DFT results

At the rev-vdW-DF2 level, an aluminum substitutional on germanium (site 1 of 4) in monoclinic ordered GeS0.25Se0.75 in Pm (with 12.5% aluminum) shows a total spin magnetic moment of the cell of 0.995 μ_B and a highest spin moment of any atom of 0.153 μ_B.
At the DFT-PBE level, a neutral Pt vacancy in CaPtO3 in Cmcm (30-atom cell) shows a total spin magnetic moment of the cell of 1.93 μ_B and a highest spin moment of any atom of 0.224 μ_B.
According to DFT-PBEsol, a neutral Se-on-Bi antisite in NaBiSe2 in R3m (32-atom cell) (remark: doubtful) has a total spin magnetic moment of the cell of 0.091 μ_B and a highest spin moment of any atom of 0.016 μ_B.
At the DFT-PBEsol level, a neutral lead-on-iodine antisite (8-fold site) in tetragonal PbLi4Se2I2 in P4/mmm (cell size N_atoms = 36) (remark: doubtful: the moment doesn't fit the electron count, so bands are partly filled on this k-mesh) shows a total spin magnetic moment of the cell of 2.862 μ_B and a highest spin moment of any atom of 1.554 μ_B.
According to DFT-r2SCAN, a neutral vacant germanium site (site 5 of 5) in monoclinic ordered Si0.5Ge2.5N4 in Cc (cell size N_atoms = 28) has a total spin magnetic moment of the cell of 4 μ_B and a highest spin moment of any atom of 0.704 μ_B.
At the r2SCAN+rVV10 level, substitutional oxygen in orthorhombic C in Fmmm (site fraction 1/48) (remark: doubtful) shows a total spin magnetic moment of the cell of 0.222 μ_B and a highest spin moment of any atom of 0.027 μ_B.
At the DFT-PBEsol level, a chlorine substitutional on sulfur in pyrite-type CdS2 (with 12.5% chlorine) (remark: doubtful: the moment doesn't fit the electron count, so bands are partly filled on this k-mesh) shows a total spin magnetic moment of the cell of 0.656 μ_B and a highest spin moment of any atom of 0.263 μ_B.
At the DFT-PBEsol level, a chlorine substitutional on oxygen (site 1 of 2) in tetragonal TaCs3O8 in I-42m (site fraction 1/16) shows a total spin magnetic moment of the cell of 1 μ_B and a highest spin moment of any atom of 0.407 μ_B.
According to DFT-PBEsol, a neutral vacant chromium site in monoclinic CrLiS2 in C2/m (cell size N_atoms = 32) (remark: doubtful: the moment doesn't fit the electron count, so bands are partly filled on this k-mesh) has a total spin magnetic moment of the cell of 2.123 μ_B and a highest spin moment of any atom of 2.498 μ_B.
At the DFT-PBE level, an antimony substitutional on germanium (site 1 of 2) in tetragonal ZrHfGe2O8 in I-4m2 (site fraction 1/6) (remark: doubtful) shows a total spin magnetic moment of the cell of 0.111 μ_B and a highest spin moment of any atom of 0.014 μ_B.
At the DFT-PBEsol level, an oxygen substitutional on nitrogen (site 2 of 3) in rhombohedral B6N5P in R3 (site fraction 1/20) shows a total spin magnetic moment of the cell of 0.999 μ_B and a highest spin moment of any atom of 0.366 μ_B.
According to DFT-r2SCAN, a silver substitutional on zinc in trigonal ordered Mg0.5Zn0.5O in P3m1 (site fraction 1/9) has a total spin magnetic moment of the cell of 1 μ_B and a highest spin moment of any atom of 0.285 μ_B.
At the DFT-HSE06 level, a neutral vacant arsenic site (site 2 of 2) in monoclinic ordered GaP0.6As0.4 in Cm (cell size N_atoms = 30) shows a total spin magnetic moment of the cell of 1 μ_B and a highest spin moment of any atom of 0.145 μ_B.
At the DFT (LDA) level, Ti substituting for In (site 3 of 3) in In5AsSb4 in I-4m2 (20% Ti) shows a total spin magnetic moment of the cell of 0.920 μ_B and a highest spin moment of any atom of 0.933 μ_B.
According to PBE+D3(BJ), an oxygen substitutional on nitrogen in tetragonal B2PN in P-4m2 (site fraction 1/8) (remark: doubtful) has a total spin magnetic moment of the cell of 0.113 μ_B and a highest spin moment of any atom of 0.029 μ_B.
According to DFT-HSE06, Cd substituting for Mn in CuMnO2 in C2/m (1 in 9) (remark: not the ground state) has a total spin magnetic moment of the cell of 31 μ_B and a highest spin moment of any atom of 3.387 μ_B.
At the DFT (LDA) level, a neutral vacant selenium site in trigonal Mo2S2SeTe in P3m1 (cell size N_atoms = 24) shows a total spin magnetic moment of the cell of 0.001 μ_B and a highest spin moment of any atom of 0.000 μ_B.
At the DFT-r2SCAN level, a neutral tellurium-on-cadmium antisite in tetragonal Cd2MgSTe2 in I-4m2 (cell size N_atoms = 30) shows a total spin magnetic moment of the cell of 2 μ_B and a highest spin moment of any atom of 0.514 μ_B.
At the WC level, a neutral N vacancy (site 2 of 4) in α-Si3N4 in P31c (28-atom cell) shows a total spin magnetic moment of the cell of 1 μ_B and a highest spin moment of any atom of 0.048 μ_B.
At the DFT-PBEsol level, a neutral silicon-on-cobalt antisite in tetragonal NiCoHfSi2 in I-4m2 (cell size N_atoms = 25) (remark: doubtful) shows a total spin magnetic moment of the cell of 1.106 μ_B.
At the DFT-PBE level, C substituting for N (site 2 of 4) in Ge3N4 in P31c (1 in 16) (remark: doubtful) shows a total spin magnetic moment of the cell of 1 μ_B.
According to r2SCAN+rVV10, a nitrogen substitutional on oxygen in rhombohedral MnO in R-3m (doped at 1 in 16, biaxially strained by +4.5% in the (0001) plane) (remark: doubtful) has a total spin magnetic moment of the cell of 0.025 μ_B and a highest spin moment of any atom of 4.194 μ_B.
According to DFT-PBEsol, a neutral indium-on-phosphorus antisite (3-fold site) in trigonal In5BN4P2 in P3m1 (cell size N_atoms = 36) (remark: doubtful) has a total spin magnetic moment of the cell of 0.274 μ_B and a highest spin moment of any atom of 0.041 μ_B.
At the DFT-PBE level, a neutral bismuth-on-germanium antisite in a sheet of GeBi2Te4 (in-plane strain ε_xx = ε_yy = +3%, 28 atoms per cell) (remark: doubtful: the moment doesn't fit the electron count, so bands are partly filled on this k-mesh) shows a total spin magnetic moment of the cell of 0.506 μ_B and a highest spin moment of any atom of 0.030 μ_B.
According to rev-vdW-DF2, a tin substitutional on bismuth (next to 6 S) in rhombohedral Bi2MnS2Te2 in R3m (with 25% tin) has a total spin magnetic moment of the cell of 9.041 μ_B and a highest spin moment of any atom of 4.125 μ_B.
At the DFT-r2SCAN level, Mn substituting for Sc (site 1 of 2) in Sc2InAlN4 in P2/m (under -0.5% of biaxial strain in the (001) plane (on the ordered crystal's own axes), 1 in 8) shows a total spin magnetic moment of the cell of 2 μ_B and a highest spin moment of any atom of 2.039 μ_B.
According to DFT-r2SCAN, a silicon substitutional on boron (site 2 of 3) in trigonal Al2GaB3N6 in P3m1 (site fraction 1/12) has a total spin magnetic moment of the cell of 1 μ_B and a highest spin moment of any atom of 0.130 μ_B.
At the rev-vdW-DF2 level, a neutral vacant tungsten site (next to 3 Se and 3 Te) in trigonal Mo2W2SeTe7 in P3m1 (cell size N_atoms = 36) (remark: doubtful: the moment doesn't fit the electron count, so bands are partly filled on this k-mesh) shows a total spin magnetic moment of the cell of 0.863 μ_B and a highest spin moment of any atom of 0.143 μ_B.
According to DFT-PBE, a neutral fluorine interstitial in zincblende Si0.5Ge0.5 in F-43m (cell size N_atoms = 32) (remark: doubtful) has a total spin magnetic moment of the cell of 0.001 μ_B and a highest spin moment of any atom of 0.000 μ_B.
According to DFT-r2SCAN, a mercury substitutional on aluminum (site 2 of 2) in monoclinic Al4CdO7 in C2/c (with 6.25% mercury) has a total spin magnetic moment of the cell of 1.001 μ_B and a highest spin moment of any atom of 0.185 μ_B.
At the DFT (LDA) level, a neutral vacant molybdenum site (site 1 of 2) in hexagonal ordered W0.25Mo0.75Se2 in P-6m2 (cell size N_atoms = 36) (remark: doubtful: the moment doesn't fit the electron count, so bands are partly filled on this k-mesh) shows a total spin magnetic moment of the cell of 0.675 μ_B and a highest spin moment of any atom of 0.135 μ_B.
At the DFT-PBE level, a neutral vacant nitrogen site (next to 3 Al and 1 In) in rhombohedral ordered In0.5Al0.5N in R3m (cell size N_atoms = 28) (remark: doubtful) shows a total spin magnetic moment of the cell of 0.397 μ_B and a highest spin moment of any atom of 0.012 μ_B.